DFT results

compound, space group, system, method, remark, result
C2PbSi, "Pmm2, #25", keeping the GeSiC2 lattice, rSCAN, -, density of states within about 0.2 eV of the Fermi energy 0.183 states/eV per atom; ⟨v_F⟩ 8.217 10⁵ m/s
FeMnNiPt, "Pmmm, #47", -, TPSS, not the ground state, density of states within about 0.2 eV of the Fermi energy 1.018 states/eV per atom; ⟨v_F⟩ 3.174 10⁵ m/s; spin polarization near the Fermi level 23.76 %; largest on-site spin moment 2.837 Bohr magnetons